When Ag2Al2SeS3 (space group C2) is calculated with r²SCAN+rVV10, the volumetric mass density is 4.25 g/cm³, the E_hull (compound itself excluded from the hull) is 3 meV atom⁻¹ and the E_coh per atom is 4.06 eV atom⁻¹. When MgAg2 (space group Cmcm) is calculated with DFT-r2SCAN, the volumetric mass density is 7.53 g/cm³, the E_hull (compound itself excluded from the hull) is 12 meV atom⁻¹, the E_coh per atom is 2.63 eV atom⁻¹ and the DOS(EF) is 0.30 per eV per atom.